{"formula": "BaLaV₂O₆", "sg": "P4/mmm", "xc": "DFT-r2SCAN", "shear modulus G [GPa]": 104, "elastic modulus (E) [GPa]": 263}
{"formula": "rubidium auride", "sg": "Fm3̄m", "case": "start: HSE06", "xc": "G0W0@HSE06", "min. Eg^dir (G0W0, HSE06 start) [eV]": 4.09, "Eg^dir − Eg (HSE06+G0W0) [eV]": 0.00}
{"formula": "CaZnS₂", "sg": "P3m1", "xc": "DFT-HSE06", "calculated minimum vertical gap between the valence and conduction bands [eV]": 2.86}
{"formula": "Cs₄(CN)Br₃", "sg": "R3m", "xc": "DFT-r2SCAN", "ΔHf [eV per atom]": -1.47}